{"compound": "cubic Ba6HfO8", "space_group": "Fm-3m", "system": "Sr substituting for Ba (SrBa), 1-in-12 replacement", "method": "r²SCAN+rVV10", "remark": "doubtful: it includes the strain energy of another functional's geometry", "substitution energy [eV]": -0.22}
{"compound": "orthorhombic La2Ni3IrGe4", "space_group": "Cmm2", "system": "As substituting for Ge (AsGe) (next to 2 Ir and 2 Ni), 1-in-12 replacement", "method": "HSE", "substitution energy [eV]": -0.35}
{"compound": "hexagonal Nb2SSe3", "space_group": "P-6m2", "system": "Sb substituting for Nb (SbNb) (site 1 of 3), 1-in-12 replacement", "method": "rVV10", "substitution energy [eV]": 3.56}
{"compound": "Pt2Si", "space_group": "I4/mmm", "system": "In substituting for Pt, 1 in 16", "method": "mBEEF", "remark": "doubtful: it includes the strain energy of another functional's geometry", "substitution energy [eV]": 2.92}
{"compound": "D019 Ni3In", "system": "Nb substituting for In (NbIn), 1-in-6 replacement", "method": "PET-OMat-S (machine-learned potential)", "substitution energy [eV]": -0.95}
{"compound": "cubic Sr6TiO8", "space_group": "Fm-3m", "system": "K substituting for Sr (KSr), 1-in-12 replacement", "method": "HSE", "remark": "doubtful: it includes the strain energy of another functional's geometry", "substitution energy [eV]": 4.98}
{"compound": "Hf2Zr3S7Se3", "system": "vanadium substituting for Hf (next to 2 S and 4 Se) in a sheet, 1-in-4 replacement", "method": "PET-OMat-S (machine-learned potential)", "substitution energy [eV]": 2.58}
{"compound": "cubic RhInBi", "space_group": "F-43m", "system": "Fe substituting for Rh (FeRh), 1-in-8 replacement", "method": "PET-OMat-S (machine-learned potential)", "substitution energy [eV]": 1.55}
{"compound": "alpha-quartz GeO2", "space_group": "P3121", "system": "Cd substituting for Ge, 1 in 9", "method": "LAK", "remark": "doubtful: it includes the strain energy of another functional's geometry", "substitution energy [eV]": 6.30}
{"compound": "Cu2HgSnTe4", "space_group": "I-42m", "system": "Sc substituting for Sn, 1 in 4", "method": "r²SCAN+D3(BJ)-ATM", "substitution energy [eV]": -1.98}
{"compound": "hcp Ni", "space_group": "P63/mmc", "system": "substitutional Fe (FeNi), 1-in-36 replacement", "method": "r²SCAN+rVV10", "substitution energy [eV]": -0.56}
{"compound": "orthorhombic Nb5Si3", "space_group": "Fmmm", "system": "vanadium substituting for Si (10-fold site), 1-in-12 replacement", "method": "GGA-PBEsol", "substitution energy [eV]": 3.10}
{"compound": "stannite Cu2ZnGeS4", "system": "Pt substituting for Ge (PtGe), 1-in-4 replacement", "method": "DFT-LDA", "remark": "doubtful: it includes the strain energy of another functional's geometry", "substitution energy [eV]": 1.73}
{"compound": "cubic SrIn2O4", "space_group": "Fd-3m", "system": "S substituting for O (SO), 1-in-16 replacement", "method": "r²SCAN+D3(BJ)-ATM", "substitution energy [eV]": 1.91}
{"compound": "greenockite (CdS)", "system": "Ir substituting for Cd (IrCd), 1-in-18 replacement", "method": "HSE", "remark": "doubtful: it includes the strain energy of another functional's geometry", "substitution energy [eV]": 3.09}
{"compound": "monoclinic Ba2AgIn2", "space_group": "C2/m", "system": "Tl substituting for In (TlIn) (3-fold site), 1-in-12 replacement", "method": "rev-vdW-DF2", "remark": "doubtful: it includes the strain energy of another functional's geometry", "substitution energy [eV]": 0.14}
{"compound": "PtSe2", "system": "Ga substituting for Pt (GaPt) in a sheet, 1-in-12 replacement", "method": "r²SCAN", "substitution energy [eV]": 0.55}
{"compound": "stannite Cu2HgGeS4", "space_group": "I-42m", "system": "Se substituting for S, 1 in 16", "method": "DFT-LDA", "remark": "doubtful: it includes the strain energy of another functional's geometry", "substitution energy [eV]": 0.70}
{"compound": "hexagonal LaAl3Ge2", "space_group": "P63/mmc", "system": "Si substituting for Al (SiAl) (7-fold site), 1-in-18 replacement", "method": "r²SCAN", "substitution energy [eV]": 0.54}
{"compound": "Sn2Pt2S5Se3", "space_group": "Pm", "system": "Sb substituting for S (site 2 of 5), 1 in 10", "method": "HSE06+D3(BJ)", "substitution energy [eV]": 1.85}
{"compound": "cubic MnAl12", "space_group": "Im-3", "system": "Cr substituting for Mn (CrMn), 1-in-4 replacement", "method": "MS-B86bl", "remark": "doubtful: it includes the strain energy of another functional's geometry", "substitution energy [eV]": 0.32}
{"compound": "orthorhombic Pt2CuAl", "space_group": "Pmmm", "system": "Zn substituting for Cu (ZnCu), 1-in-8 replacement", "method": "r²SCAN+rVV10", "remark": "doubtful", "substitution energy [eV]": -0.60}
{"compound": "trigonal Ta2CN", "space_group": "P-3m1", "system": "P substituting for N (PN), 1-in-8 replacement", "method": "PET-MAD-S 1.6 (machine-learned potential)", "substitution energy [eV]": 1.54}
{"compound": "monoclinic Ga5As3Sb2", "space_group": "Cm", "system": "Te substituting for Sb (TeSb), 1-in-6 replacement", "method": "r²SCAN", "remark": "doubtful", "substitution energy [eV]": 0.48}
{"compound": "hexagonal Mg6ZnAl", "space_group": "P-6m2", "system": "Sn substituting for Al (SnAl), 1-in-6 replacement", "method": "GGA-PBEsol", "substitution energy [eV]": -0.48}
{"compound": "face-centered cubic Pt", "system": "substitutional Mg (MgPt), 1-in-27 replacement", "method": "GGA-PBEsol", "substitution energy [eV]": -2.45}
{"compound": "Nb6PtAg", "space_group": "Pm-3", "system": "Li substituting for Ag, 1 in 4", "method": "r²SCAN+rVV10", "substitution energy [eV]": 0.58}
{"compound": "GaSe", "space_group": "P-6m2", "system": "C substituting for Se (site 1 of 2), 1 in 16", "method": "BEEF-vdW", "remark": "doubtful", "substitution energy [eV]": 4.03}
{"compound": "tetragonal K2NaZnF6", "space_group": "I4/m", "system": "Sr substituting for K (SrK), 1-in-6 replacement", "method": "r²SCAN", "substitution energy [eV]": -6.24}
{"compound": "Mn3B2O6", "space_group": "Pnnm", "system": "S substituting for O (site 1 of 2), 1 in 24", "method": "r²SCAN", "remark": "not the ground state", "substitution energy [eV]": 3.88}
{"compound": "zincblende SiGe", "system": "Rh substituting for Si (RhSi), 1-in-16 replacement", "method": "MACE-MPA-0 (machine-learned potential)", "substitution energy [eV]": 0.74}
{"compound": "gamma′-TaCo3", "system": "Re substituting for Co (ReCo), 1-in-24 replacement", "method": "r²SCAN", "remark": "doubtful: it includes the strain energy of another functional's geometry", "substitution energy [eV]": 0.66}